DFT results

Compound & System & Functional & Remark & Result \\
\hline
Zn$_{2}$SiO$_{4}$ with an amorphous structure & reaction Si-O + HF → Si-F + H-O of one molecule with one Si-O bond, at one 1.64 Å bond picked for a low transition state, with the attacked Si bonded to 4 O, and the leaving O to 1 Si and 2 Zn at angles of 108° and 125° to the bond, with the molecule beside it, before it reacts & r2SCAN+rVV10 & a learned potential made the glass; other bonds change too; the molecule is no longer intact at the start & Bader effective charge of the Si being attacked 3.23 e; Bader charge of the leaving oxygen -1.48 e; partial charge (Bader) on the molecule's F -0.78 e; Bader charge on the transferred H atom 0.70 e \\
amorphous SiOCN with 11% H (modelled as Si40O40N18C10H14) & reaction Si-O + NH3 → Si-NH2 + H-O of one molecule with one Si-O bond, at one 1.63 Å bond picked as typical, with the attacked Si bonded to 1 O, 2 N and 1 C, and the leaving O to 2 Si at an angle of 114° to the bond, at the transition state & r2SCAN+rVV10 & the glass is a bond-switching model & Bader effective charge of the Si being attacked 3.00 e; Bader charge of the leaving oxygen -1.51 e; partial charge (Bader) on the molecule's N -1.53 e; Bader charge on the transferred H atom 0.60 e \\
amorphous organosilicate dielectric (SiCOH) averaging 0.67 methyl groups per silicon atom (simulated as Si$_{27}$C$_{18}$O$_{45}$H$_{54}$) & reaction Si-CH3 + H2S → Si-SH + CH4 of one molecule with one Si-CH3 bond, transition-state geometry for breaking one typical 1.85 Å bond joining the target Si (neighbors: 3 O, 1 C) to the leaving C (neighbors: 3 H, 1 Si, angles to this bond 108°, 112° and 113°) & r2SCAN+rVV10 & the glass is a bond-switching model & Bader effective charge of the Si being attacked 3.14 e; Bader charge of the leaving carbon -0.52 e; partial charge (Bader) on the molecule's S -0.53 e; Bader charge on the transferred H atom 0.07 e \\
amorphous SiOC (9 at.% C, no H, modeled as Si$_{42}$C$_{10}$O$_{64}$) & reaction Si-O + H2 → Si-H + H-O of one molecule with one Si-O bond, at one 1.7 Å bond picked for a low transition state, with the attacked Si bonded to 3 O and 1 C, and the leaving O to 2 Si at an angle of 125° to the bond, before the molecule comes & r2SCAN+rVV10 & the glass is a bond-switching model & Bader effective charge of the Si being attacked 3.09 e; Bader charge of the leaving oxygen -1.61 e \\
FSG dielectric (SiOF) with [F] = 7 at.% (Si$_{36}$F$_{8}$O$_{68}$) & reaction Si-O + HCl → Si-Cl + H-O of one molecule with one Si-O bond, at one 1.62 Å bond picked for a low product, with the attacked Si bonded to 1 F and 3 O, and the leaving O to 2 Si at an angle of 135° to the bond, at the transition state & r2SCAN+rVV10 & the glass is a bond-switching model & Bader effective charge of the Si being attacked 3.23 e; Bader charge of the leaving oxygen -1.56 e; partial charge (Bader) on the molecule's Cl -0.64 e; Bader charge on the transferred H atom 0.61 e \\
hydrogenated amorphous SiCN with 39 atomic percent hydrogen (simulated as Si$_{36}$N$_{22}$C$_{28}$H$_{54}$) & reaction Si-C + HBr → Si-Br + H-C of one molecule with one Si-C bond, pre-reaction complex at one representative 1.87 Å Si–C bond, attacked Si coordinated by 1 N and 3 C, leaving C by 2 H and 2 Si at 105°, 113° and 117° to that bond & r2SCAN+rVV10 & the glass is a bond-switching model & Bader effective charge of the Si being attacked 2.86 e; Bader charge of the leaving carbon -1.46 e; partial charge (Bader) on the molecule's Br -0.17 e; Bader charge on the transferred H atom 0.16 e \\
hydrogenated amorphous SiCN with 21 atomic percent hydrogen (simulated as Si$_{46}$N$_{32}$C$_{26}$H$_{28}$) & reaction Si-C + H2O → Si-OH + H-C of one molecule with one Si-C bond, at one 1.92 Å bond picked for a low transition state, with the attacked Si bonded to 1 H, 1 N and 2 C, and the leaving C to 1 H and 3 Si at angles of 97°, 112° and 133° to the bond, before the molecule comes & r2SCAN+rVV10 & the glass is a bond-switching model & Bader effective charge of the Si being attacked 2.80 e; Bader charge of the leaving carbon -2.11 e \\
amorphous SiO$_{2}$ (OH/Si = 1/6, modeled as Si$_{36}$O$_{75}$H$_{6}$) & reaction Si-O + HF → Si-F + H-O of one molecule with one Si-O bond, pristine network before the molecule arrives, at one representative 1.62 Å bond from the attacked Si in its SiO4 unit to the leaving O, which bridges 2 Si at 142° & r2SCAN+rVV10 & the glass is a bond-switching model & Bader effective charge of the Si being attacked 3.25 e; Bader charge of the leaving oxygen -1.64 e \\
MgSiO$_{3}$ with an amorphous structure & reaction Si-O + HF → Si-F + H-O of one molecule with one Si-O bond, at one 1.59 Å bond picked for a low transition state, with the attacked Si bonded to 4 O, and the leaving O to 1 Si and 2 Mg at angles of 90° and 135° to the bond, in the product & r2SCAN+rVV10 & a learned potential made the glass; other bonds change too; the attacked bond doesn't fully break & Bader effective charge of the Si being attacked 3.25 e; Bader charge of the leaving oxygen -1.47 e; partial charge (Bader) on the molecule's F -0.88 e; Bader charge on the transferred H atom 0.63 e \\
low-density a-SiO$_{2}$ & reaction Si-O + H2O → Si-OH + H-O of one molecule with one Si-O bond, at one 1.63 Å bond picked for a low transition state and for a low product, with the attacked Si bonded to 4 O, and the leaving O to 2 Si at an angle of 160° to the bond, in the product & r2SCAN+rVV10 & the glass is a bond-switching model & Bader effective charge of the Si being attacked 3.26 e; Bader charge of the leaving oxygen -1.47 e; partial charge (Bader) on the molecule's O -1.46 e; Bader charge on the transferred H atom 0.65 e \\
organosilicate glass (SiCOH) with CH2 as a quarter of its bridges (modelled as Si32C16O48H32) & reaction Si-C + HF → Si-F + H-C of one molecule with one Si-C bond, at one 1.87 Å bond picked for a low product, with the attacked Si bonded to 2 O and 2 C, and the leaving C to 2 H and 2 Si at angles of 107°, 111° and 116° to the bond, before the molecule comes & r2SCAN+rVV10 & the glass is a bond-switching model & Bader effective charge of the Si being attacked 3.03 e; Bader charge of the leaving carbon -1.46 e \\
amorphous SiOₓ with x = 1.75 (modelled as Si40O70) & reaction Si-O + H2O → Si-OH + H-O of one molecule with one Si-O bond, at one 1.63 Å bond picked for a low transition state, with the attacked Si bonded to 4 O, and the leaving O to 2 Si at an angle of 137° to the bond, in the product & r2SCAN+rVV10 & the glass is a bond-switching model & Bader effective charge of the Si being attacked 3.26 e; Bader charge of the leaving oxygen -1.45 e; partial charge (Bader) on the molecule's O -1.46 e; Bader charge on the transferred H atom 0.65 e \\
amorphous hydrogenated silicon carbide (a-SiC:H) containing 42 at.% hydrogen (Si$_{40}$C$_{44}$H$_{60}$ model) & reaction Si-C + H2 → Si-H + H-C of one molecule with one Si-C bond, at one 1.97 Å bond picked for a low transition state, with the attacked Si bonded to 3 C and 1 Si, and the leaving C to 2 H and 2 Si at angles of 103°, 110° and 130° to the bond, at the transition state & r2SCAN+rVV10 & the glass is a bond-switching model; other bonds change too & Bader effective charge of the Si being attacked 2.11 e; Bader charge of the leaving carbon -1.15 e; QTAIM charge of the molecule's attacking H atom -0.38 e; Bader charge on the transferred H atom 0.10 e \\
organosilicate glass (SiCOH) with one methyl group to each Si (modelled as Si22C22O33H66) & reaction Si-CH3 + H2O → Si-OH + CH4 of one molecule with one Si-CH3 bond, at one 1.84 Å bond picked for a low transition state, with the attacked Si bonded to 3 O and 1 C, and the leaving C to 3 H and 1 Si at angles of 111°, 111° and 112° to the bond, in the product & r2SCAN+rVV10 & the glass is a bond-switching model & Bader effective charge of the Si being attacked 3.25 e; partial charge (Bader) on the molecule's O -1.48 e \\
a-Si:H supercell of composition H$_{12}$Si$_{108}$ (hydrogen atomic fraction 10%) & reaction Si-Si + H2O → Si-OH + H-Si of one molecule with one Si-Si bond, at one 2.37 Å bond picked as typical, with the attacked Si bonded to 4 Si, and the leaving Si to 4 Si at angles of 90°, 96° and 116° to the bond, before the molecule comes & r2SCAN+rVV10 & a learned potential made the glass & Bader effective charge of the Si being attacked 0.00 e; Bader charge of the leaving silicon 0.03 e \\
amorphous Si4O5N2 & reaction Si-O + NH3 → Si-NH2 + H-O of one molecule with one Si-O bond, at one 1.62 Å bond picked as typical, with the attacked Si bonded to 3 O and 1 N, and the leaving O to 2 Si at an angle of 124° to the bond, at the transition state & r2SCAN+rVV10 & a learned potential made the glass; the attacked bond doesn't fully break & Bader effective charge of the Si being attacked 3.21 e; Bader charge of the leaving oxygen -1.50 e; partial charge (Bader) on the molecule's N -1.58 e; Bader charge on the transferred H atom 0.66 e \\